DFT results

With DFT (r2SCAN), we obtain for substitutional Be on the Ba site (Be_{Ba}) in tetragonal BaTiO₃ (remark: the perfect host is probably unstable at 0 K; this charge state isn't settled) a dNN(Be–O) at q = +2 of 1.53 Å, a magnitude of the Be displacement from its lattice site for defect charge +2 of 1.46 Å, a dNN(Be–O) at q = 0 of 1.72 Å and a magnitude of the Be displacement from its lattice site for defect charge 0 of 1.57 Å.